Simulation summary

Ga₂MgS₂Se₂ (R3̄m) by ensemble Monte Carlo (on r²SCAN's valleys corrected by HSE06) => drift velocity of electrons at 100 kV/cm and 600 K 0.98 10⁷ cm/s
CdGeP₂ (cadmium germanium diphosphide) (Pna2₁), bands: hse06, direction: fastest, kelvin: 600, field: 100, length: 50 by ensemble Monte Carlo (on r²SCAN's valleys corrected by HSE06) (remark: with couplings borrowed from higher states) => drift velocity of electrons at 100 kV/cm and 600 K 0.28 10⁷ cm/s, mean energy of electrons at 100 kV/cm and 600 K 0.198 eV, mean velocity of electrons over their first 50 nm at 100 kV/cm and 600 K 0.29 10⁷ cm/s, electron mobility along the field by Monte Carlo at 600 K 87 cm²/(V s)